* Ba2BeN2 in C2/m: DFT (r2SCAN) calculated band gap E_g 1.19 eV
* tetragonal ZnNi7Mn4 in P4mm: DFT (r2SCAN) calculated band gap E_g 0.00 eV
* monoclinic IrTiO4 in P21/c: DFT (r2SCAN) calculated band gap E_g 0.00 eV
* rhombohedral Mn5Nb2Ti3 in R-3m, no spin: DFT (r2SCAN) calculated band gap E_g 0.00 eV
* tetragonal GaMnZnCuO4 in I-4: HSEsol calculated band gap E_g 0.68 eV
* cubic ZnLu2S4 in Fd-3m: hybrid DFT (HSE06) calculated band gap E_g 1.68 eV [observed: ZnLu2S4 (olivine type, Pnma): band gap 3.7 eV]
* rhombohedral Ni4CdTl3O14 in R-3m: DFT (r2SCAN) calculated band gap E_g 0.00 eV
* monoclinic tin(II) fluoride in C2/c, no spin: r2SCAN+rVV10 calculated band gap E_g 3.28 eV